First-principles data

PBEsol gives Al2PAs (Cc, no. 9) an energy of formation of -0.50 eV per atom. PBEsol predicts that YBiSbO4Br (I4/mmm, no. 139) (under biaxial strain of -0.75% in the (001) plane) has a lowest optical phonon at the zone centre (negative if imaginary) of 65.10 cm⁻¹.